| compound | system | functional | remark | result |
|---|---|---|---|---|
| H-terminated Si₀.₅Ge₀.₅(100)-(2×1) with one H per dimer atom | reaction Si-H* + AlMe3 → Si-AlMe2* + CH4 (ligand exchange on a hydrogen-ended surface), surface supercell of 1.22 nm² | r2SCAN+rVV10 | one random arrangement of the alloy | Al-Si internuclear distance across the new bond in the optimized product structure 2.45 Å |
| scission of chain-like *C6 into *CCCCC and *C on the (101̄5) facet of Ru | chain-C6: a chain of bare carbon atoms | rev-vdW-DF2 | not checked against measurements | energy of reaction with all species adsorbed separately -0.05 eV |
| CHNH2 adsorbed on Si-terminated tetragonal MoSi2(112) | - | rev-vdW-DF2 | the surface itself rearranges | net adsorbate charge (Bader partitioning of the electron density) -1.01 e; ΔWF on adsorption, 1.24 nm² per adsorbate -0.47 eV; highest harmonic wavenumber of the adsorbate 3458 1/cm |
| gaseous RhOCl2⁺ | triplet, cation of: dichlorooxorhodium | ωB97X-D3(BJ) | a ground state's spin is unsure | ZPE correction 0.149 eV |